Calculated properties

one Ni atom on free-standing monolayer 1H-MoS2 with Nb in place of one Mo | RPBE on r2SCAN+rVV10 geometries (remark: the same calculation in r2SCAN+rVV10 missed its lab check; the path crosses beside the opening) | ETS − E_free atom for penetration through the sheet: 0.45 eV | energy relative to an adatom on the pristine sheet at the transition state for passing through: 3.09 eV